Pd1 Sc1 (Cmcm, No. 63)
functional: r2SCAN+D3(BJ)-ATM
density of states within about 0.2 eV of the Fermi energy: 0.650 states/eV per atom
average Fermi velocity: 4.474 10⁵ m/s

Au2 Ni1 Zn1, slab cut parallel to the (110) plane, ~8 Å thick
functional: TM
density of states within about 0.2 eV of the Fermi energy: 0.481 states/eV per atom

Sn3Si5C4Ge4 (Cm)
functional: PET-MAD-S 1.6 (machine-learned potential)
average volume per atom: 17.3 Å³/atom

Mn5 Ni1 S8 (I-4m2, No. 119), Fe-for-Mn substitution (4-fold site), on 1 of 10 sublattice sites
functional: DFT (PBEsol)
density of states within about 0.4 eV of the Fermi energy: 0.579 states/eV per atom
spin polarization near E<sub>F</sub>: -15.84 %
total spin moment per cell: 12.63 Bohr magnetons
largest local magnetic moment (spin contribution): 3.136 Bohr magnetons

N1 Ta1 W1 (P31m, No. 157), (10-10) surface plane, 13.5 Å slab
functional: optB88-vdW
E<sub>vac</sub> − E<sub>F</sub>: 4.45 eV

Co2 Ga2 Y1 (I4/mmm, No. 139), (100) surface plane, 8.0 Å slab
functional: HSEsol
computed bandgap energy: 0.00 eV

In4 S1 Se3 (P3m1, No. 156), neutral interstitial H, supercell size: 32 atoms
functional: rev-vdW-DF2
maximum displacement of a host atom from its unrelaxed position: 0.465 Å

Nb8 Pt1 (I4/mmm, No. 139)
functional: SevenNet-l3i5 (machine-learned potential)
arithmetic mean of the Voigt and Reuss shear moduli: 17.17 GPa
Hill-averaged Young's modulus: 49.98 GPa
elastic constant C<sub>11</sub>: 235.4 GPa
elastic constant C<sub>12</sub>: 161.5 GPa
elastic constant C<sub>13</sub>: 161.3 GPa
elastic constant C<sub>33</sub>: 240.6 GPa